DFT results

crystal	space group	system	functional	remark	result
HfNi4As2(001) slab	#136	7.5 Å slab	PBE	-	mean distance to the nearest neighbour 2.393 Å; distance between the film's outermost nuclei 6.077 Å; shortest distance between two atoms 2.315 Å
TaMoCo2(110) slab	#47	8.6 Å slab	PBEsol	-	mean distance to the nearest neighbour 2.505 Å; distance between the film's outermost nuclei 6.583 Å; shortest distance between two atoms 2.482 Å
TiNbN2(11-20) slab	#187	8.9 Å slab	PBE	-	mean distance to the nearest neighbour 2.078 Å; distance between the film's outermost nuclei 7.277 Å; shortest distance between two atoms 1.953 Å
MoCr2Ge6(001) slab	#21	20.0 Å slab	PBE	doubtful	mean distance to the nearest neighbour 2.534 Å; distance between the film's outermost nuclei 18.15 Å; shortest distance between two atoms 2.393 Å
PdNiGe2(100) slab	#31	3.6 Å slab	PBE	-	mean distance to the nearest neighbour 2.477 Å; distance between the film's outermost nuclei 2.707 Å; shortest distance between two atoms 2.477 Å
ordered ZnS0.5Te0.5(11-20) slab	#156	4.0 Å slab	PBEsol	-	mean distance to the nearest neighbour 2.322 Å; distance between the film's outermost nuclei 2.857 Å; shortest distance between two atoms 2.243 Å
Ga3TeSe2	#8	free-standing 2D crystal, 1 layer thick	PBE+D3(BJ)	-	mean distance to the nearest neighbour 2.496 Å; height between the outermost atoms 5.230 Å; lattice constant a 3.887 Å; lattice constant b 20.08 Å
Mg2PCl(11-20) slab	#187	11.2 Å slab	PBEsol	-	mean distance to the nearest neighbour 2.534 Å; distance between the film's outermost nuclei 9.341 Å; shortest distance between two atoms 2.446 Å